DFT results

Formula; System; Method; Remark; Result
β-silicon nitride; B atom occupying a Si lattice site next to a B atom occupying a Si lattice site, charge -1, spin 1/2, about Cs symmetry, nucleus: N with 3 Si at 1.72 to 1.73 Å, 2.83 Å from the atom with the most spin, mean of 2 alike; r2SCAN on HSE06 geometries; in a test radical the isotropic part was over 25% off the all-electron value; "isotropic ¹⁴N hfcc 5.04 MHz; ¹⁴N anisotropic hyperfine constant b (A∥ = a + 2b) 3.51 MHz"
wurtzite gallium(III) nitride; Ga-site vacancy next to F at an interstitial site, charge +1, spin 3/2, about C3v symmetry, nucleus: N with 3 Ga at 1.92 to 1.93 Å, with the most spin, mean of 3 alike; DD-PBE0 on HSE06 geometries; "a state with opposed spins is lower; the ground state is unsure"; "isotropic ¹⁴N hfcc 10.9 MHz; ¹⁴N anisotropic hyperfine constant b (A∥ = a + 2b) 13.2 MHz; ¹⁴N quadrupole coupling constant e²qQ/h 4.27 MHz; Voronoi atomic spin population ρ 0.856 electrons"
2H-aluminum nitride; Cl atom occupying a N lattice site, charge +1, spin 1/2, about Cs symmetry, nucleus: N with 4 Al at 1.85 to 1.93 Å, 1.85 Å from the atom with the most spin, mean of 2 alike; DD-PBE0 on HSE06 geometries; -; "isotropic ¹⁴N hfcc 32.9 MHz; ¹⁴N anisotropic hyperfine constant b (A∥ = a + 2b) 2.35 MHz; ¹⁴N quadrupole coupling constant e²qQ/h -0.23 MHz; Voronoi atomic spin population ρ 0.057 electrons"
sinoite (disilicon dinitride oxide); B atom occupying a Si lattice site next to a N-site vacancy, charge -1, spin 1/2, about C1 symmetry, nucleus: N with 3 Si at 1.71 to 1.83 Å, 3.2 Å from the atom with the most spin; hybrid DFT (HSE06); this charge is never the stable one; "isotropic ¹⁴N hfcc 28.4 MHz; ¹⁴N anisotropic hyperfine constant b (A∥ = a + 2b) 1.63 MHz; ¹⁴N quadrupole coupling constant e²qQ/h -2.35 MHz; ηQ 0.39; Voronoi atomic spin population ρ 0.045 electrons; PAW-sphere s spin population of the atom 0.009 electrons"